Ge3N4W [Pmc21] by r2SCAN => energy of formation -0.25 eV per atom